Calculated properties

MACE-MPA-0 (machine-learned potential) run on Ni3Al (P63/mmc) finished: enthalpy of formation = -0.42 eV per atom; vs measured: Ni3Al (Pm-3m): formation enthalpy -153 kJ/mol (298 K, Knudsen effusion mass spectrometry)